Computed values

transition-state theory on r2SCAN+rVV10 run on amorphous TiO2 with 4.1 OH per nm², reaction O-H* + HfCp2Me2 → O-Hf(C5H5)2Me* + CH4 (HfCp2Me2 = bis(cyclopentadienyl)dimethylhafnium), 1.46 nm² cell, gas at 10 Pa (remark: not checked against measurements; one patch of a glass that a learned potential made) finished: Arrhenius activation energy for desorption of the gaseous product at 250 °C = 0.16 eV, log10 of the product desorption prefactor in s⁻¹ (250 °C) = 13.0, decadic logarithm of the rate constant for release of the gaseous product from the surface in s⁻¹ at 250 °C = 11.4
transition-state theory on HSE06-D3(BJ)//r2SCAN+rVV10 run on amorphous Al2O3 surface bearing 7.2 OH groups per nm², reaction OH* + BuCCH → C6H9* + H2O (BuCCH = 1-hexyne), 1.11 nm² cell, gas at 10 Pa (remark: not checked against measurements; one patch of a glass that a learned potential made; the slab has a lower form) finished: Arrhenius activation energy for desorption of the gaseous product at 250 °C = 0.98 eV, decadic logarithm of the rate constant for release of the gaseous product from the surface in s⁻¹ at 250 °C = 7.3
transition-state theory on ωB97M-V//r2SCAN+rVV10 run on Si(100)-(2×1) with two H per dimer, one on each dimer atom, reaction Si-H* + HfCl4 → Si-Cl* + HfHCl3, 1.18 nm² cell, gas at 10 Pa (remark: not checked against measurements) finished: Arrhenius activation energy for desorption of the gaseous product at 250 °C = 0.63 eV, decadic logarithm of the rate constant for release of the gaseous product from the surface in s⁻¹ at 250 °C = 11.4
transition-state theory on ωB97M-V//r2SCAN+rVV10 run on AlN(0001), with NH2 on three in four of the top Al atoms and NH3 on the rest, reaction N-H* + MoO2Cl2 → N-MoO2Cl* + HCl, 1.00 nm² cell, gas at 10 Pa (remark: not checked against measurements; other bonds change too; the adsorbed by-product has given its proton to another atom; the polar slab has an unscreened field) finished: Arrhenius activation energy for desorption of the gaseous product at 250 °C = 0.63 eV, decadic logarithm of the rate constant for release of the gaseous product from the surface in s⁻¹ at 250 °C = 10.5